Calculated properties

Compound	Space group	Functional	Remark	Net magnetic moment [μB per atom]
Rh3Ge	Pm-3m	r2SCAN meta-GGA	-	0.00
CsK4FeO4	I-4	DFT (PBE)	-	0.00
CsCdH3	Pnma	r2SCAN meta-GGA	-	0.00
K2Ag3InTe4	P42/mcm	HSEsol	-	0.00
CsHoF4	C2/m	r2SCAN+rVV10	4f moments left out	0.00
Y2Ni6Zn11	R-3m	r2SCAN meta-GGA	-	0.00
Zn2TcO4	Imm2	r2SCAN meta-GGA	-	0.00
monoclinic Li3BN2	-	r2SCAN meta-GGA	-	0.00